The band of the symmetric C-H stretch of CH2 bonded to C and N (the higher in wavenumber of 2 such; one mode per cell) at the reacting site after the step Hf(NEtMe)4 → Hf(NEtMe)3* + NEtMe* on clean Si(100)-p(2×2) with buckled dimers (1.2 nm² supercell) was studied in r2SCAN+rVV10 (remark: the product may have lower forms), where its harmonic vibrational frequency equals 2971 cm⁻¹, its anharmonic vibrational frequency in the Morse approximation equals 2833 cm⁻¹ and its ω_harm (D in place of H) equals 2163 cm⁻¹.

The band of the antisymmetric Si-O stretch of O bonded to C and Si (mixed with the skeletal bend at Si bonded to C and three O; one mode per cell) at the reacting site after the step O-H* + Si(nPr)(OMe)3 → O-Si(nPr)(OMe)2* + MeOH on (101)-oriented alpha-cristobalite SiO2 with 4.9 Q3 Si-OH surface sites per nm² (1.6 nm² supercell) was studied in r2SCAN+rVV10 (remark: such values missed their lab check in r2SCAN+rVV10; the product may have lower forms), where its harmonic vibrational frequency equals 799 cm⁻¹.